PBEsol+DMFT gives HfLa₂NiO₆ (R3̄) (remark: not the ground state) a max. long-lived d moment (PM state) of 1.868 Bohr magnetons and a largest instantaneous d-electron local moment of 1.908 Bohr magnetons.
PBEsol+DMFT predicts that Ca₂GaNi₃ (R3̄m) has a max. long-lived d moment (PM state) of 0.050 Bohr magnetons, a largest instantaneous d-electron local moment of 0.943 Bohr magnetons and a quasiparticle mass renormalization of 1.240.
PBEsol+DMFT gives CoGaNiTa (P4̄2m) a max. long-lived d moment (PM state) of 0.516 Bohr magnetons, a largest instantaneous d-electron local moment of 1.475 Bohr magnetons and a quasiparticle mass renormalization of 1.550.
PBEsol+DMFT predicts that SrNiO3 (P63mc) (-1.5% biaxial strain in the (11-20) plane) has a max. long-lived d moment (PM state) of 0.000 Bohr magnetons and a largest instantaneous d-electron local moment of 1.174 Bohr magnetons.
PBEsol+DMFT predicts that Ca₃Mo₂O₇ (I4/mmm) (fixed Ca₃Mn₂O₇ cell) has a max. long-lived d moment (PM state) of 0.417 Bohr magnetons, a largest instantaneous d-electron local moment of 1.690 Bohr magnetons and a quasiparticle mass renormalization of 1.403.
PBEsol+DMFT gives HfMn2As2 (I4/mmm) a max. long-lived d moment (PM state) of 0.461 Bohr magnetons, a largest instantaneous d-electron local moment of 1.938 Bohr magnetons and a quasiparticle mass renormalization of 1.471.
PBEsol+DMFT gives Fe₆InSb (P4/mmm) (+2.4% isotropic strain within the (001) plane) a max. long-lived d moment (PM state) of 2.153 Bohr magnetons and a largest instantaneous d-electron local moment of 2.505 Bohr magnetons.
PBEsol+DMFT predicts that Mg2RuH6 (Fm-3m) has a max. long-lived d moment (PM state) of 0.000 Bohr magnetons and a largest instantaneous d-electron local moment of 1.199 Bohr magnetons.